DFT results

When orthorhombic BeAlAsTe (Pmn21) is calculated with DFT-r2SCAN, the r2SCAN high-frequency relative permittivity is 7.62.